Simulation summary

[HSE06 on r²SCAN+rVV10 geometries] HfO2:Sc (Pca2₁, 12.5% cation-site substitution, 3.12% of O sites vacant for charge balance), zero pressure, single Hf28Sc4O62 SQS realization, uniform (no nucleation or domain walls) switching through the tetragonal phase: calculated band-gap energy (at the transition state) = 5.55 eV
[HSE06 on r²SCAN+rVV10 geometries] Hf0.5Zr0.5O2, tetragonal, S.G. P42/nmc, 9.38% of cation sites occupied by Si, cell and ions relaxed to zero stress, single Zr15Hf14Si3O64 SQS cell (remark: not checked against measurements; the tetragonal cell is distorted, and is tetragonal only on average): calculated band-gap energy (counting any defect levels) = 5.86 eV
[HSE06 on r²SCAN+rVV10 geometries] polar orthorhombic (Pca21) HfO2 with Ca on 6.25% of the cation sites and compensating vacancies on 3.12% of the O sites, (111) film at -2% biaxial strain, one quasi-random Hf30Ca2O62 cell (remark: not checked against measurements): calculated band-gap energy (counting any defect levels) = 5.16 eV
[HSE06 on r²SCAN+rVV10 geometries] HfO2:Al (6.25 cat%) in the monoclinic P21/c phase with compensating V_O on 1.56% of sites, lattice-matched to the polar phase's (001) plane under +1% biaxial strain, own minimum-energy orientation, cation disorder from a single Hf30Al2O63 SQS (remark: not checked against measurements): calculated band-gap energy (counting any defect levels) = 5.66 eV